Simulation summary

W2MoGeSi5 [Cm]; PET-OMAD-S (machine-learned potential); bulk modulus 206 GPa
trigonal ordered Mg₀.₅Hg₀.₅O [#156]; PET-OMat-S (machine-learned potential); bulk modulus 90 GPa
tetragonal Co₃Fe₂Pt₃ [#99]; EAM (force field); bulk modulus 195 GPa
trigonal OSn₆ [#162]; SevenNet-0 (machine-learned potential); bulk modulus 67 GPa
tetragonal As₂Li₅NTi [#123]; MACE-MPA-0 (machine-learned potential); bulk modulus 48 GPa
orthorhombic GeHfO₈SiW [#44]; SevenNet-0 (machine-learned potential); bulk modulus 230 GPa
trigonal ordered AlAs₀.₅Sb₀.₅ [#156]; PBE+D3(BJ); bulk modulus 60 GPa
monoclinic ordered Sc₀.₁₂₅Ga₀.₁₂₅Al₀.₇₅N [#6]; PET-OMAD-S (machine-learned potential); bulk modulus 187 GPa
orthorhombic ordered PbZr₀.₅Ti₀.₅O₃ [#25]; MACE-MPA-0 (machine-learned potential); bulk modulus 64 GPa; vs experiment: PbZr0.5Ti0.5O3 (alloy): bulk modulus = 76 GPa (ceramic, sample possibly porous)
monoclinic CHfNTi [#8]; PET-OMAD-S (machine-learned potential); bulk modulus 245 GPa
face-centered cubic magnesium metal; PBEsol; bulk modulus 37 GPa; vs experiment: Mg (P63/mmc): bulk modulus = 35.5 GPa
orthorhombic Al₃La₂Pb [#25]; PBEsol; bulk modulus 64 GPa
hexagonal LiNaS [#194]; PBE; bulk modulus 32 GPa
rhombohedral CaO₆Zn₅ [#146]; rigid-ion Morse (force field); bulk modulus 129 GPa
cubic MgO₃Pb [#221]; MACE-MPA-0 (machine-learned potential); bulk modulus 127 GPa
cubic CGaSc₃ [#221]; rev-vdW-DF2; bulk modulus 104 GPa
Ti2CoCu [P4mm]; EAM (force field); bulk modulus 119 GPa
MgCoO2 [P3m1]; rigid-ion Morse (force field) (remark: not the ground state); bulk modulus 117 GPa
monoclinic HfS₄Sn [#11]; PBEsol; bulk modulus 61 GPa
wurtzite gallium(III) arsenide; bond-order (force field); bulk modulus 75 GPa; vs experiment: GaAs (zincblende, F-43m): bulk modulus = 75.4 GPa
ZnGeN2 [P-6m2]; PET-OMAD-S (machine-learned potential); bulk modulus 170 GPa
Y3Sc3GaN7 [R3m]; PET-OMat-S (machine-learned potential); bulk modulus 172 GPa
orthorhombic InN₄Sc₂Y [#65]; SevenNet-0 (machine-learned potential); bulk modulus 179 GPa
cubic C₄Ta₃Ti [#221]; MACE-MPA-0 (machine-learned potential); bulk modulus 349 GPa
Zn4CdS5 [I-4m2]; SevenNet-0 (machine-learned potential); bulk modulus 67 GPa
orthorhombic As₂B₇N₂P₃ [#44]; PBEsol; bulk modulus 186 GPa
3R-MoSSe; GFN1-xTB (tight binding) (remark: doubtful: it relaxed to a cell whose proportions differ from the given one's by over 8%); bulk modulus 50 GPa
orthorhombic Al₂AsGaSb₂ [#44]; LDA; bulk modulus 61 GPa
MoPd2Co3Si3 [Amm2]; MACE-MPA-0 (machine-learned potential); bulk modulus 207 GPa
tetragonal MgO₆Sn₅ [#99]; SevenNet-0+D3(BJ) (machine-learned potential); bulk modulus 25 GPa
monoclinic CO₆Ti₂ [#5]; MACE-MPA-0+D3(BJ) (machine-learned potential); bulk modulus 35 GPa
RuCoAs [P4/nmm]; PET-OMat-S (machine-learned potential); bulk modulus 205 GPa